Computed values

crystal	case	theory	remark	result
gas-phase conversion of MoH(O)₂I to MoH₂(O)₂ via protonolysis by H₂ with release of HI	-	PBE0-D3(BJ)//ωB97X-D3(BJ)	the same calculation in ωB97M-V missed its lab check on transition metals' reaction enthalpies	enthalpy change from reactants to products at 298 K 139.1 kJ mol⁻¹
gas-phase conversion of SnClF to SnF₂ via protonolysis by HF with release of HCl	-	ωB97M-V//ωB97X-D3(BJ)	-	enthalpy change from reactants to products at 298 K 15.8 kJ mol⁻¹; ΔGr at 1 bar and 100 °C 17.3 kJ mol⁻¹; ΔGr at 1 bar and 200 °C 17.8 kJ mol⁻¹; ΔGr at 1 bar and 300 °C 18.2 kJ mol⁻¹; ΔGr at 1 bar and 400 °C 18.7 kJ mol⁻¹
gas-phase ligand exchange Pt(CH3)2(cod) + Al(N(CH3)2)3 → Pt(N(CH3)2)(CH3)(cod) + Al(N(CH3)2)2(CH3)	cod: 1,5-cyclooctadiene	PBE0-D3(BJ)//ωB97X-D3(BJ)	not checked against measurements	enthalpy change from reactants to products at 298 K 75.5 kJ mol⁻¹
gas-phase reaction MoO2(acac)2 + Si(NH2)3 → MoO(acac)2 + Si(O)(NH2)3	second reactant: a molecular model of a K centre, which is a threefold Si with an unpaired electron; surface modeled: silicon nitride; acac: acetylacetonate	PBE0-D3(BJ)//ωB97X-D3(BJ)	not checked against measurements; the pair has a much lower bound form, so the molecule may stay on the site instead	enthalpy change from reactants to products at 298 K 25.5 kJ mol⁻¹
abstraction Ta(CH₃O)₅(g) + NH₂(g) → Ta(CH₃O)₄(HCHO)(g) + NH₃(g)	-	PBE0-D3(BJ)//ωB97X-D3(BJ)	the same calculation in ωB97M-V missed its lab check on transition metals' reaction enthalpies	enthalpy change from reactants to products at 298 K -59.5 kJ mol⁻¹
gas-phase reaction Al(CH₃CH(CH₃)O)(CH₃)₂ + F → Al(CH₃C(CH₃)O)(CH₃)₂ + HF, an abstraction	-	PBE0-D3(BJ)//ωB97X-D3(BJ)	-	enthalpy change from reactants to products at 298 K -182.0 kJ mol⁻¹
WCl₆ + (CH₃)₃CNH₂ → W((CH₃)₃CNH)Cl₅ + HCl (protonolysis, gas phase)	-	PBE0-D3(BJ)//ωB97X-D3(BJ)	the same calculation in ωB97M-V missed its lab check on transition metals' reaction enthalpies	enthalpy change from reactants to products at 298 K -9.1 kJ mol⁻¹
gas-phase abstraction Ru(CH2CHCH2)2(cod) + OH → Ru(cyclo[CH2CH2CHCHCH2CHCHCH])(CH2CHCH2)2 + H2O	cod: 1,5-cyclooctadiene	r²SCAN-D4//ωB97X-D3(BJ)	the same calculation in ωB97M-V missed its lab check on transition metals' reaction enthalpies	enthalpy change from reactants to products at 298 K -93.4 kJ mol⁻¹
reaction of SiH₂I₂ with SiH₂Cl₂ to form SiH₂ISiHCl₂ and HI in the gas phase	-	CCSD(T)//ωB97X-D3(BJ)	not checked against measurements	enthalpy change from reactants to products at 298 K 75.9 kJ mol⁻¹
the gas-phase ligand exchange NbHF4 + BH3 → NbH2F3 + BH2F	-	CCSD(T)//ωB97X-D3(BJ)	not checked against measurements	enthalpy change from reactants to products at 298 K 25.7 kJ mol⁻¹
bimolecular gas-phase exchange RuOF₄ + AlI₃ → RuOF₃I + AlFI₂	-	PBE0-D3(BJ)//ωB97X-D3(BJ)	not checked against measurements	enthalpy change from reactants to products at 298 K -105.5 kJ mol⁻¹
gas-phase abstraction from Al(C₂H₅)₃ by atomic oxygen to form Al(C₂H₄)(C₂H₅)₂ and OH	-	ωB97M-V//ωB97X-D3(BJ)	-	enthalpy change from reactants to products at 298 K -70.0 kJ mol⁻¹; ΔGr at 1 bar and 100 °C -77.2 kJ mol⁻¹; ΔGr at 1 bar and 200 °C -80.1 kJ mol⁻¹; ΔGr at 1 bar and 300 °C -83.1 kJ mol⁻¹; ΔGr at 1 bar and 400 °C -86.4 kJ mol⁻¹
bimolecular gas-phase exchange Ta(CH₃)₃Cl₂ + Zn(C₂H₅)₂ → Ta(C₂H₅)(CH₃)₃Cl + Zn(C₂H₅)Cl	-	CCSD(T)//ωB97X-D3(BJ)	not checked against measurements	enthalpy change from reactants to products at 298 K 27.8 kJ mol⁻¹
gas-phase reaction MoO2(acac)2 + C6H5OH → MoO2(OC6H5)(acac) + Hacac	second reactant: a molecular model of a phenolic hydroxyl; surface modeled: an oxidised carbon mask, or a resist; Hacac: acetylacetone (enol), acac: acetylacetonate	ωB97M-V//ωB97X-D3(BJ)	not checked against measurements	enthalpy change from reactants to products at 298 K 25.2 kJ mol⁻¹; ΔGr at 1 bar and 100 °C 19.5 kJ mol⁻¹; ΔGr at 1 bar and 200 °C 18.5 kJ mol⁻¹; ΔGr at 1 bar and 300 °C 17.6 kJ mol⁻¹; ΔGr at 1 bar and 400 °C 16.9 kJ mol⁻¹
bimolecular gas-phase exchange ReCl₅ + SiH₂I₂ → ReCl₄I + SiH₂ClI	-	CCSD(T)//ωB97X-D3(BJ)	not checked against measurements; strong spin-orbit coupling is left out	enthalpy change from reactants to products at 298 K -35.3 kJ mol⁻¹
bimolecular gas-phase exchange In(CH₃)₃ + SiCl(CH₃)₃ → In(CH₃)₂Cl + Si(CH₃)₄	-	PBE0-D3(BJ)//ωB97X-D3(BJ)	not checked against measurements	enthalpy change from reactants to products at 298 K -51.5 kJ mol⁻¹
bimolecular gas-phase exchange WO₂Cl₂ + Ga(CH₃)₃ → WO₂(CH₃)Cl + Ga(CH₃)₂Cl	-	CCSD(T)//ωB97X-D3(BJ)	not checked against measurements	enthalpy change from reactants to products at 298 K -29.8 kJ mol⁻¹
gas-phase insertion reaction of GeH₂ with MoCl₅ giving Mo(GeH₂Cl)Cl₄	-	CCSD(T)//ωB97X-D3(BJ)	the same calculation in ωB97M-V missed its lab check on transition metals' reaction enthalpies; the bond is only partly broken in the product	enthalpy change from reactants to products at 298 K -224.3 kJ mol⁻¹
gas-phase protolysis Cu(dmap)2 + CH3OH → Cu(CH3O)(dmap) + Hdmap	Hdmap: 1-dimethylamino-2-propanol, dmap: 1-dimethylamino-2-propoxide	r²SCAN-D4//ωB97X-D3(BJ)	the same calculation in ωB97M-V missed its lab check on transition metals' reaction enthalpies	enthalpy change from reactants to products at 298 K 88.2 kJ mol⁻¹
the gas-phase oxidative addition Rh(CH2CHCH2)(CO) + HF → RhH(CH2CHCH2)F(CO)	-	ωB97M-V//ωB97X-D3(BJ)	this method missed its lab check on transition metals' reaction enthalpies	enthalpy change from reactants to products at 298 K -18.1 kJ mol⁻¹; ΔGr at 1 bar and 100 °C 33.6 kJ mol⁻¹; ΔGr at 1 bar and 200 °C 47.5 kJ mol⁻¹; ΔGr at 1 bar and 300 °C 61.4 kJ mol⁻¹; ΔGr at 1 bar and 400 °C 75.2 kJ mol⁻¹
gas-phase ligand exchange AlH(CH3)2 + Si(CH3)3(N(CH3)2) → AlH(N(CH3)2)(CH3) + Si(CH3)4	-	ωB97M-V//ωB97X-D3(BJ)	not checked against measurements	enthalpy change from reactants to products at 298 K -42.1 kJ mol⁻¹; ΔGr at 1 bar and 100 °C -31.2 kJ mol⁻¹; ΔGr at 1 bar and 200 °C -29.1 kJ mol⁻¹; ΔGr at 1 bar and 300 °C -27.1 kJ mol⁻¹; ΔGr at 1 bar and 400 °C -25.2 kJ mol⁻¹
bimolecular gas-phase exchange Pt(CH₃)Cl(CO)₂ + Al(CH₃)₃ → Pt(CH₃)₂(CO)₂ + Al(CH₃)₂Cl	-	PBE0-D3(BJ)//ωB97X-D3(BJ)	not checked against measurements	enthalpy change from reactants to products at 298 K -72.2 kJ mol⁻¹
the gas-phase protolysis MoH2(EtCp)2 + CH3OH → MoH2(CH3O)(EtCp) + EtCpH	EtCpH: 1-ethylcyclopentadiene	PW6B95-D3(BJ)//ωB97X-D3(BJ)	the same calculation in ωB97M-V missed its lab check on transition metals' reaction enthalpies	enthalpy change from reactants to products at 298 K 150.2 kJ mol⁻¹
gas-phase oxidative addition IrCp + NH3 → IrH(NH2)Cp	-	PW6B95-D3(BJ)//ωB97X-D3(BJ)	the same calculation in ωB97M-V missed its lab check on transition metals' reaction enthalpies; strong spin-orbit coupling is left out	enthalpy change from reactants to products at 298 K -292.4 kJ mol⁻¹
bimolecular gas-phase exchange HfF₄ + SiH₂I₂ → HfF₃I + SiH₂FI	-	r²SCAN-D4//ωB97X-D3(BJ)	not checked against measurements	enthalpy change from reactants to products at 298 K -16.3 kJ mol⁻¹
gas-phase protolysis Cu(dmap)2 + N2H4 → Cu(NH2NH)(dmap) + Hdmap	Hdmap: 1-dimethylamino-2-propanol, dmap: 1-dimethylamino-2-propoxide	PW6B95-D3(BJ)//ωB97X-D3(BJ)	the same calculation in ωB97M-V missed its lab check on transition metals' reaction enthalpies	enthalpy change from reactants to products at 298 K 92.1 kJ mol⁻¹
gas-phase reaction NiI2 + NH3 → NiI(NH2) + HI	-	CCSD(T)//PBE0-D3(BJ)	not checked against measurements; the program warned about an electronic state	reaction enthalpy change, ΔH_rxn (298 K) 100.3 kJ mol⁻¹
bimolecular gas-phase exchange GeH₄ + TiCl₄ → GeH₃Cl + TiHCl₃	-	PBE0-D3(BJ)//ωB97X-D3(BJ)	not checked against measurements	enthalpy change from reactants to products at 298 K 108.5 kJ mol⁻¹
gas-phase abstraction from Al(C₂H₅)₃ by atomic hydrogen to form Al(C₂H₄)(C₂H₅)₂ and H₂	-	PBE0-D3(BJ)//ωB97X-D3(BJ)	-	enthalpy change from reactants to products at 298 K -71.2 kJ mol⁻¹
the gas-phase oxidative addition Rh(C2H4)2(acac) + CH4 → RhH(C2H4)2(acac)(CH3)	acac: acetylacetonate	r²SCAN-D4//ωB97X-D3(BJ)	the same calculation in ωB97M-V missed its lab check on transition metals' reaction enthalpies; a species has a lower, rearranged form	enthalpy change from reactants to products at 298 K 99.9 kJ mol⁻¹
gas-phase conversion of Zr(NH₂)Cl₃ to Zr(NH₂)₂Cl₂ via protonolysis by NH₃ with release of HCl	-	CCSD(T)//ωB97X-D3(BJ)	the same calculation in ωB97M-V missed its lab check on transition metals' reaction enthalpies	enthalpy change from reactants to products at 298 K 83.0 kJ mol⁻¹
the gas-phase protolysis GeH4 + H2O2 → GeH3OOH + H2	-	CCSD(T)//ωB97X-D3(BJ)	-	enthalpy change from reactants to products at 298 K -12.7 kJ mol⁻¹